| Compound | Symmetry | Theory | Result | experimental value |
|---|---|---|---|---|
| Ca2H2O2PtS2 | C2/m | DFT (r2SCAN) | density 3.92 g/cm³; cohesive energy 4.63 eV/atom | - |
| HfO8Zr3 | P-4m2 | DFT (r2SCAN) | density 5.63 g/cm³; energy above competing phases 45 meV/atom; cohesive energy 7.56 eV/atom | - |
| C12F23Hg | P-1 | rev-vdW-DF2 | density 2.66 g/cm³; energy above competing phases 407 meV/atom | - |
| Te2Y | C2/m | DFT (r2SCAN) | density 5.38 g/cm³; energy above competing phases 53 meV/atom; cohesive energy 4.25 eV/atom | - |
| AlF12Rb3Sc2 | P31 | DFT (r2SCAN) | density 3.27 g/cm³; energy above competing phases 33 meV/atom; cohesive energy 5.13 eV/atom | - |
| Cu3Hf5In3Pt2Sn2 | R3m | r2SCAN+rVV10 | density 11.34 g/cm³; cohesive energy 5.43 eV/atom | - |
| In26MoP27 | F-43m | r2SCAN+rVV10 | density 4.75 g/cm³; cohesive energy 3.47 eV/atom | - |
| Lu3AgCu2S6 | P31m | DFT-PBEsol | density 6.70 g/cm³; energy above competing phases 14 meV/atom | - |
| AlCuLiMg | F-43m | DFT (r2SCAN) | density 3.46 g/cm³; energy above competing phases 5 meV/atom; cohesive energy 2.90 eV/atom; states at Fermi level 0.23 per eV per atom | - |
| Co4MnTh | F-43m | DFT (r2SCAN) | density 9.99 g/cm³; energy above competing phases 78 meV/atom; cohesive energy 4.74 eV/atom; states at Fermi level 1.37 per eV per atom | - |
| GeSi | P-3m1 | DFT (r2SCAN) | density 3.91 g/cm³; energy above competing phases 27 meV/atom; cohesive energy 4.25 eV/atom | - |
| KSbTe | P21/m | r2SCAN+rVV10 | density 4.22 g/cm³; energy above competing phases 72 meV/atom; cohesive energy 2.71 eV/atom | - |
| GaMo3Te3 | P-3 | r2SCAN+rVV10 | density 7.29 g/cm³; energy above competing phases 85 meV/atom; cohesive energy 4.28 eV/atom | - |
| BeO7Pb2Si2 | P42/mnm | DFT (r2SCAN) | density 6.29 g/cm³; energy above competing phases 45 meV/atom; cohesive energy 5.65 eV/atom | - |
| osmium(III) bromide | P63/mcm | r2SCAN+D3 | density 6.71 g/cm³; energy above competing phases 58 meV/atom; states at Fermi level 0.65 per eV per atom | - |
| TcIrAl3 | Cmcm | DFT (r2SCAN) | density 8.94 g/cm³; energy above competing phases -12 meV/atom; cohesive energy 5.58 eV/atom; states at Fermi level 0.27 per eV per atom | - |
| molybdenum digermanide | P4/nmm | DFT (r2SCAN) | density 8.42 g/cm³; cohesive energy 4.54 eV/atom; states at Fermi level 0.126 per eV per atom | MoGe2 (β, MoSi2 type, I4/mmm): density = 8.91 g/cm³ (X-ray) |
| AgAl3AsPS2 | Pmc21 | DFT (r2SCAN) | density 3.46 g/cm³; energy above competing phases 30 meV/atom; cohesive energy 4.01 eV/atom | - |
| Li5CoN3 | C2/m | DFT (r2SCAN) | density 2.78 g/cm³; energy above competing phases -4 meV/atom; cohesive energy 3.41 eV/atom | - |
| C3HfTa2 | Cmcm | DFT (r2SCAN) | density 13.87 g/cm³; energy above competing phases 14 meV/atom; cohesive energy 8.36 eV/atom; states at Fermi level 0.35 per eV per atom | - |
| C4Ti3W | P63mc | DFT (r2SCAN) | density 7.71 g/cm³; energy above competing phases 4 meV/atom; cohesive energy 7.36 eV/atom; states at Fermi level 0.17 per eV per atom | - |
| Li4Ra3Bi4 | Immm | r2SCAN+rVV10 | density 7.27 g/cm³; energy above competing phases 6 meV/atom; cohesive energy 2.84 eV/atom; states at Fermi level 0.11 per eV per atom | - |
| As4Cd2GeSi | I-4 | r2SCAN+rVV10 | density 5.34 g/cm³; energy above competing phases 0 meV/atom; cohesive energy 3.13 eV/atom | - |
| BaMgSb | I4/mmm | r2SCAN+rVV10 | density 4.83 g/cm³; energy above competing phases 87 meV/atom; cohesive energy 3.15 eV/atom; states at Fermi level 0.10 per eV per atom | - |